Computed values

Calculations on Mn₂PCl [R3̄m] (at p = 6 GPa) with PBE+U yield a maximum atom-resolved spin moment of 4.243 μ_B.
Calculations on ordered In₀.₅Al₀.₅P₀.₅Sb₀.₅ [P3m1] with MACE-MPA-0 (machine-learned potential) yield an elastic modulus C44 of 22.33 GPa, a Poisson's ratio νH in the Hill approximation of 0.310, an empirically estimated Vickers hardness of 3.833 GPa, an isotropic aggregate VP of 4.607 km/s, a speed of sound (shear waves, polycrystal) of 2.416 km/s and a Debye temperature from elastic constants of 264.6 K.
Calculations on ordered Cd₀.₅Zn₀.₅SnO₃ [R3] (under biaxial strain of +1% in the (0001) plane) with DFT (PBE) yield a cell length a of 5.533 Å, a c of 14.57 Å, a D_calc of 6.591 g/cm3, an average nearest-neighbor distance ⟨dNN⟩ of 2.096 Å, a shortest Cd–neighbor distance in the first coordination shell of 2.241 Å and a maximum distance from Cd to its first-shell neighbors of 2.518 Å.
With PBE+D4, we obtain for ZnGaAlO₄ [Imma] (+1% biaxial (001) strain at constant perpendicular cell length) a calculated minimum direct band gap of 3.138 eV.
With HSE06@PBE, we obtain for PbGe2SiO8 [P3] a calculated minimum direct band gap of 3.453 eV.
Calculations on La₅AlO₉ [R3] with HSE06 hybrid DFT yield a calculated minimum direct band gap of 5.512 eV.
Calculations on hcp Mg [P63/mmc] with LAK yield a N(E) within ~0.2 eV of EF of 0.364 states/eV per atom.
With vdW-DF-C09, we obtain for hafnium(III) chloride [P3̄1m] an electronic density of states at the Fermi level N(EF) of 0.710 states/eV per atom.
With WC, we obtain for V₂MoRu [Fm3̄m] a N(E) within ~0.2 eV of EF of 0.540 states/eV per atom.
With DFT (PBE), we obtain for CuAlCr2Se6 [R3] a net spin moment of 0.5 μ_B/atom.
With vdW-DF-C09, we obtain for ordered KTa₀.₅Nb₀.₅O₃ [P4mm] (under biaxial strain of -1% in the (001) plane) (remark: doubtful) a CBM effective mass of 0.39 mₑ.
Calculations on ordered KSn₀.₅Ge₀.₅Cl₃ [Pm] with HSE06@PBE yield a calculated electronic band gap of 3.9 eV.
With rSCAN, we obtain for Cd₃S₂Se [P3m1] a calculated minimum direct band gap of 1.132 eV.
Calculations on InGaAsSb [P3m1] with DFT (PBE) yield an E_f of -0.2 eV per atom.
With DFT (PBEsol), we obtain for ordered PbZr₀.₅Ti₀.₅O₃ [P4mm] an E_f of -2.5 eV per atom.
With DFT (PBEsol), we obtain for lithium strontium orthosilicate [P3₁21] an average volume per atom of 11 A^3/atom.
With DFT (PBEsol), we obtain for SnZrTi₂O₈ [P4̄m2] an E_f of -2.8 eV per atom.
With r2SCAN meta-GGA, we obtain for Ba2AlTaO6 [P4/mmm] (+5.4% shear strain between [100] and [001]) (remark: doubtful) a CBM effective mass of 0.44 mₑ.
With PBE+D3(BJ), we obtain for ordered WSe₀.₂₅S₁.₇₅ [Cm] (under biaxial strain of -1.2% in the (100) plane) (remark: doubtful) a CBM effective mass of 0.46 mₑ.
With DFT-LDA, we obtain for ordered In₀.₅Al₀.₅P [P4̄m2] (under biaxial strain of +1.6% in the (001) plane) a strain energy of 3.793 meV/atom and a mean in-plane stress σ∥ (positive = tensile) of 1.681 GPa.
With PBE0@PBE, we obtain for ordered KNaSi₀.₂₅Ge₀.₇₅As₂ [C2] a calculated minimum direct band gap of 2.142 eV.
With DFT-LDA, we obtain for CsPbBr2Cl [P4/mmm] (+2% biaxial strain in the (110) plane) a strain energy of 3.420 meV/atom and a mean in-plane stress σ∥ (positive = tensile) of 0.718 GPa.
Calculations on a sheet of LaTe3 (on the lattice of ThTe3) with DFT (PBEsol) yield a N(E) within ~0.2 eV of EF of 1.154 states/eV per atom.
With DFT (PBE), we obtain for a free-standing 2D crystal of PtZrSSe₃ (-1.5% in-plane biaxial strain) a strain energy of 4.861 meV/atom and a mean in-plane 2D stress (positive = tensile) of -1.290 N/m.